DFT results

YC in R-3m, on the lattice of YB by HSE03 (remark: without LO-TO splitting) -> highest zone-center phonon frequency 509 cm⁻¹
CsNaAu2F8 in Imm2 by PBEsol -> density 5.600 g/cm³, mean distance to the nearest neighbour 2.050 Å, lattice constant a 5.565 Å, lattice constant b 6.333 Å, lattice constant c 11.81 Å, mean distance from the Na site to its 12 nearest neighbours 3.061 Å
PdPt in C2/m by HSE12s -> density of states within about 0.2 eV of the Fermi level 1.219 states/eV per atom, mean Fermi velocity 3.872 10⁵ m/s
V2AlC in R-3m by PET-OMAD-S (machine-learned potential) (remark: without LO-TO splitting) -> highest zone-center phonon frequency 721 cm⁻¹
Cs2RbNa3As2 in R-3m by LDA (remark: doubtful: the cell and its end members may not have kept one structure) -> energy of mixing from Cs3Na3As2 and Rb3Na3As2 in the R-3m structure 16.50 meV/atom
MgPtSi in P4/nmm by PBEsol (remark: without LO-TO splitting) -> highest zone-center phonon frequency 361 cm⁻¹
ErSF in P4/nmm by SOGGA (remark: not the ground state) -> net magnetic moment 0.99 μB per atom
LiZrIrGe in F-43m by LDA -> formation energy -0.82 eV per atom